According to DD-PBE0 on HSE06 geometries, Mg on Hf's site next to Sc on Hf's site in HfO2 (Pca21) (charge 0, spin 1/2, about C1 symmetry, nucleus: O with 3 Hf at 2.05 to 2.26 Å, 2.48 Å from the atom with the most spin) (remark: a lower, rearranged state exists; the electron may be partly the host's own) has a ¹⁷O Fermi contact term of -23.0 MHz, a ¹⁷O anisotropic hfi parameter (A∥ − a)/2 of -23.3 MHz and an integrated spin magnetization in the atom's Voronoi volume of 0.137 electrons. According to hybrid DFT (HSE06), a complex of Y incorporated on the Al sublattice and Y incorporated on the Al sublattice (Y_{Al}–Y_{Al}) in α-Al₂O₃ (No. 167) (charge +2, spin 1, about C1 symmetry, nucleus: O with 3 Al at 1.89 to 2.01 Å and 1 Y at 2.52 Å, 7.33 Å from the atom with the most spin) has a ¹⁷O Fermi contact term of -24.0 MHz, a ¹⁷O anisotropic hfi parameter (A∥ − a)/2 of -48.7 MHz, a ¹⁷O quadrupole coupling constant of -10.1 MHz, an EFG asymmetry parameter η of 0.28, an integrated spin magnetization in the atom's Voronoi volume of 0.607 electrons and a spin-up minus spin-down s occupation in the atom's PAW sphere of 0.010 electrons. At the r2SCAN on HSE06 geometries level, S on O's site in monoclinic ZrO2 (P21/c) (charge +1, spin 1/2, on the O site with 3 Zr at a mean 2.09 Å, about C1 symmetry, nucleus: O with 4 Zr at 2.18 to 2.28 Å, 2.86 Å from the atom with the most spin) (remark: this charge is never the stable one; in a test radical the isotropic part was over 25% off the all-electron value) shows a ¹⁷O Fermi contact term of -19.4 MHz and a ¹⁷O anisotropic hfi parameter (A∥ − a)/2 of -7.83 MHz.